Computed values

When Ba2Ta2O7 [Imma] (+2.25% biaxial strain in the (010) plane, other dimensions held) is calculated with HSE06@PBE, the calculated band gap is 4.75 eV.